{"compound": "Y on Ni's site in amorphous Ni50Ta50", "system": "mean over sites", "method": "PBEsol on r2SCAN geometries", "remark": "not checked against measurements; a learned potential made the glass; only 2 sites gave a value", "E_sub with μ_Y and μ_Ni set to the bulk elements [eV]": 2.41}
{"compound": "one Pd atom filling a single Si vacancy 5.0 Å beneath the Ni/Si-terminated (010) facet of NiSi", "system": "axis convention b < a < c", "method": "r2SCAN+rVV10 on rescaled rev-vdW-DF2 geometries", "remark": "the same calculation in rev-vdW-DF2 missed its lab check on pure metals", "ΔE_sub (Pd from Pd(s), Si to Si(s)) [eV]": 1.57}
{"compound": "amorphous Ni50Zr50 with one Ni atom replaced by Ta", "system": "unweighted average over sites", "method": "RPBE on r2SCAN geometries", "remark": "not checked against measurements; a learned potential made the glass; only 2 sites gave a value", "E_sub with μ_Ta and μ_Ni set to the bulk elements [eV]": 1.82}
{"compound": "Si-terminated ZrSi2(021) slab with Ga substituted at one Si site 5.3 Å below the surface", "system": "c shortest, b longest axis (c < a < b)", "method": "BEEF-vdW on rescaled rev-vdW-DF2 geometries", "remark": "the same calculation in rev-vdW-DF2 missed its lab check on pure metals", "Ga-on-Si defect formation energy E_f (chemical potentials: gas-phase GaH3 − 3/2 H2 for Ga, elemental solid for Si) [eV]": -1.08}
{"compound": "zinc replacing one silicon atom 0.5 Å beneath the C54-phase TiSi2(131) surface terminated by silicon and titanium", "system": "axes chosen so that a < b < c", "method": "r2SCAN+rVV10 on rescaled rev-vdW-DF2 geometries", "remark": "the same calculation in rev-vdW-DF2 missed its lab check on pure metals", "ΔE_sub (Zn from Zn(s), Si to Si(s)) [eV]": 0.48, "energy of the impurity at this site relative to the same kind of site 4.6 Å deep (negative means more stable here) [eV]": -0.61}
{"compound": "amorphous Zr41Si11N48 with one Zr atom replaced by Au", "system": "unweighted average over sites", "method": "RPBE on r2SCAN geometries", "remark": "not checked against measurements; a learned potential made the glass", "E_sub with μ_Au and μ_Zr set to the bulk elements [eV]": 3.43}
{"compound": "one Mg atom filling a single Ti vacancy 0.8 Å beneath the Si/Ti-terminated (210) facet of TiSi", "system": "b < c < a setting", "method": "BEEF-vdW on rescaled rev-vdW-DF2 geometries", "remark": "the same calculation in rev-vdW-DF2 missed its lab check on pure metals", "ΔE_sub (Mg from Mg(s), Ti to Ti(s)) [eV]": 1.42, "energy of the impurity at this site relative to the same kind of site 5.1 Å deep (negative means more stable here) [eV]": -0.93}
{"compound": "Al-terminated RuAl(100) slab with Ir substituted at one Al site 2.8 Å below the surface", "method": "BEEF-vdW on rescaled rev-vdW-DF2 geometries", "remark": "the same calculation in rev-vdW-DF2 missed its lab check on pure metals", "ΔE_sub (Ir from Ir(s), Al to Al(s)) [eV]": 2.11, "energy of the impurity at this site relative to the same kind of site 5.8 Å deep (negative means more stable here) [eV]": -0.09}
{"compound": "amorphous Ta40W35Si25 with one W atom replaced by Si", "system": "unweighted average over sites", "method": "PBEsol on r2SCAN geometries", "remark": "not checked against measurements; a learned potential made the glass; only 2 sites gave a value", "E_sub with μ_Si and μ_W set to the bulk elements [eV]": -0.38}
{"compound": "Mo in place of one N atom in the top plane of the N-terminated ε-TaN(10-11) surface", "system": "Mo relaxes off the site", "method": "BEEF-vdW on rescaled rev-vdW-DF2 geometries", "remark": "the same calculation in rev-vdW-DF2 missed its lab check on pure metals", "energy to substitute Mo for N, with Mo from Mo(s) and N released as gaseous NH3 minus 3/2 H2 [eV]": 3.66}
{"compound": "Pt_Ru in the outermost atomic layer of Ru(10-11)", "method": "r2SCAN+rVV10 on rescaled rev-vdW-DF2 geometries", "remark": "the same calculation in rev-vdW-DF2 missed its lab check on pure metals", "ΔE_sub (Pt from Pt(s), Ru to Ru(s)) [eV]": -0.88, "energy of the impurity at this site relative to the same kind of site 4.4 Å deep (negative means more stable here) [eV]": -0.85}
{"compound": "S in place of one Si atom in the top plane of the Si/Ti-terminated Ti5Si3(0001) surface", "method": "r2SCAN+rVV10 on rescaled rev-vdW-DF2 geometries", "remark": "the same calculation in rev-vdW-DF2 missed its lab check on pure metals; the slab may have a lower magnetic state", "incorporation energy of S in place of Si (vs. gaseous H2S less H2 for S, crystalline Si for the removed atom) [eV]": -2.23}
{"compound": "amorphous W50Si20N30 with one W atom replaced by In", "system": "unweighted average over sites", "method": "PBEsol on r2SCAN geometries", "remark": "not checked against measurements; a learned potential made the glass; the glass settled further at some sites", "E_sub with μ_In and μ_W set to the bulk elements [eV]": 2.07}
{"compound": "Rh in place of one Ni atom 4.3 Å below the Al-terminated NiAl(100) surface", "method": "BEEF-vdW on rescaled rev-vdW-DF2 geometries", "remark": "the same calculation in rev-vdW-DF2 missed its lab check on pure metals; the clean slab may be magnetic", "Rh-for-Ni substitutional energy E_subst (reference states: pure solid Rh, pure ferromagnetic solid Ni) [eV]": -0.66}
{"compound": "In_Mo defect 1.7 Å beneath the Si-terminated hexagonal MoSi2(10-11) surface", "system": "off-site relaxation of In", "method": "BEEF-vdW on rescaled rev-vdW-DF2 geometries", "remark": "the same calculation in rev-vdW-DF2 missed its lab check on pure metals", "In-on-Mo defect formation energy E_f (chemical potentials: gas-phase InH3 − 3/2 H2 for In, elemental solid for Mo) [eV]": -0.09, "energy of the impurity at this site relative to the same kind of site 4.6 Å deep (negative means more stable here) [eV]": -2.91}
{"compound": "Zr in place of one Si atom 2.5 Å below the Si-terminated tetragonal WSi2(112) surface", "method": "rev-vdW-DF2", "remark": "this method missed its lab check on pure metals; metastable, as a structure with a displaced host atom lies lower", "ΔE_sub (Zr from Zr(s), Si to Si(s)) [eV]": 1.13, "energy of the impurity at this site relative to the same kind of site 4.4 Å deep (negative means more stable here) [eV]": -0.18}
{"compound": "S-substituted CoSi2(110) (one Co replaced in the terminating Co/Si plane)", "system": "off-site relaxation of S", "method": "RPBE on rescaled rev-vdW-DF2 geometries", "remark": "the same calculation in rev-vdW-DF2 missed its lab check on pure metals", "substitution energy with S referenced to gas-phase H2S minus H2 and Co to ferromagnetic bulk Co [eV]": 0.28, "energy of the impurity at this site relative to the same kind of site 3.8 Å deep (negative means more stable here) [eV]": -2.16}
{"compound": "Sc_W in the outermost atomic layer of W(110)", "method": "BEEF-vdW on rescaled rev-vdW-DF2 geometries", "remark": "the same calculation in rev-vdW-DF2 missed its lab check on pure metals", "ΔE_sub (Sc from Sc(s), W to W(s)) [eV]": -1.02, "energy of the impurity at this site relative to the same kind of site 4.4 Å deep (negative means more stable here) [eV]": -1.10}
{"compound": "amorphous Ru50Zr50 with one Ru atom replaced by In", "system": "unweighted average over sites", "method": "r2SCAN", "remark": "not checked against measurements; a learned potential made the glass", "E_sub with μ_In and μ_Ru set to the bulk elements [eV]": 0.21}
{"compound": "Sc-terminated ScSi(010) slab with Zn substituted at one Sc site 2.6 Å below the surface", "system": "c shortest, b longest axis (c < a < b)", "method": "r2SCAN+rVV10 on rescaled rev-vdW-DF2 geometries", "remark": "the same calculation in rev-vdW-DF2 missed its lab check on pure metals", "ΔE_sub (Zn from Zn(s), Sc to Sc(s)) [eV]": 2.91, "energy of the impurity at this site relative to the same kind of site 4.8 Å deep (negative means more stable here) [eV]": 0.00}
{"compound": "Sb in place of one Mo atom 0.7 Å below the Mo(111) surface", "system": "Sb relaxes off the site", "method": "RPBE on rescaled rev-vdW-DF2 geometries", "remark": "the same calculation in rev-vdW-DF2 missed its lab check on pure metals", "Sb-on-Mo defect formation energy E_f (chemical potentials: gas-phase SbH3 − 3/2 H2 for Sb, elemental solid for Mo) [eV]": -1.64, "energy of the impurity at this site relative to the same kind of site 5.2 Å deep (negative means more stable here) [eV]": -1.83}
{"compound": "substitutional Zr at a site 2.2 Å below the Ti(0001) surface", "method": "rev-vdW-DF2", "remark": "this method missed its lab check on pure metals; magnetic, but relaxed without spin", "ΔE_sub (Zr from Zr(s), Ti to Ti(s)) [eV]": 0.27, "energy of the impurity at this site relative to the same kind of site 4.5 Å deep (negative means more stable here) [eV]": 0.09}
{"compound": "Si-terminated TaSi2(10-12) with one Si atom in the surface plane replaced by Nb", "method": "rev-vdW-DF2", "remark": "this method missed its lab check on pure metals", "ΔE_sub (Nb from Nb(s), Si to Si(s)) [eV]": 1.83, "energy of the impurity at this site relative to the same kind of site 4.2 Å deep (negative means more stable here) [eV]": -0.02}
{"compound": "La on Ni's site in amorphous Ni50Zr50", "system": "mean over sites", "method": "RPBE on r2SCAN geometries", "remark": "not checked against measurements; a learned potential made the glass; only 2 sites gave a value", "E_sub with μ_La and μ_Ni set to the bulk elements [eV]": 2.67}